When Ca$_{4}$Mg$_{3}$PbGe$_{4}$ (space group P-43m) is calculated with SevenNet-l3i5 (machine-learned potential), the bulk modulus is 44 GPa.